Crystal & Space group & System & Functional & Computed excess of a free layer's least direct gap over its band gap [eV] & Depth of a free layer's highest filled level below the vacuum's [eV] & Step in the vacuum level across a free layer [eV] & Computed excess of a free layer's band gap over the crystal's [eV] & Net moment of a free layer [μB per nm²] \\
\hline
boron nitride & P-62c & - & r2SCAN+D4 & 0.11 & 6.04 & 0.00 & 0.73 & 0 \\
lithium thorium bismuth telluride (Li$_4$Th$_2$Bi$_2$Te$_3$) & R-3m & - & r2SCAN+D4 & 0.43 & 5.54 & 0.00 & 0.03 & 0 \\
2H-vanadium diselenide & - & - & r2SCAN+rVV10 & 0.00 & 5.93 & 0.00 & 0.28 & 10.4 \\
CuPSe$_2$ & P2$_1$/c & - & r2SCAN+rVV10 & 0.21 & 5.42 & 0.00 & 1.02 & 0 \\
Tl$_2$Ge$_7$S$_8$ & P2$_1$/c & - & vdW-DF3-opt2 & 0.10 & 4.07 & 0.00 & 0.41 & 0 \\
bismuth telluride & P-3c1 & - & r2SCAN+D4 & 0.21 & 5.62 & 0.00 & 0.30 & 0 \\
ordered Ge$_{0.5}$Si$_{0.5}$Se$_2$ & P-42m & orbitals: Ge Se Si & r2SCAN+rVV10 & 0.15 & 5.02 & 0.00 & 0.62 & 0 \\
Mo$_2$TaTe$_5$I & Pmmn & orbitals: I Mo Ta Te & r2SCAN+rVV10 & 0.00 & 4.78 & 0.00 & 0.28 & 0 \\
sodium hydrosulfide & P4/nmm & - & r2SCAN+rVV10 & 0.00 & 5.51 & 0.00 & 0.62 & 0 \\
indium selenide (In$_2$Se$_7$) & P2$_1$2$_1$2$_1$ & - & r2SCAN+rVV10 & 0.06 & 5.24 & 0.00 & 0.05 & 0 \\